Compound & Case & Theory & Remark & Result \\
\hline
the Si adatom on Ni/Si-terminated L12 Ni3Si(110) & ideal cut, lowest-energy termination & PBEsol & the same calculation in r2SCAN missed its lab check on pure metals' adatoms; a lower path may exist & migration energy E$_{m}$ for motion across [001] 1.57 eV; Q$_{⊥}$ (E$_{f}$ + E$_{m}$) for diffusion perpendicular to [001], stoichiometric crystal at 300 °C 2.68 eV \\
diffusion of the Cu self-interstitial along the (101)[010] symmetric tilt grain boundary in θ-CuAl2 & - & r2SCAN & not checked against measurements; a lower structure of the clean boundary exists & migration barrier along [010] 0.97 eV; migration barrier along [$\bar{1}$01] 0.97 eV; excess migration barrier over bulk for the easiest direction 0.23 eV; migration barrier in the easiest direction minus the bulk's, plus the segregation energy -0.62 eV \\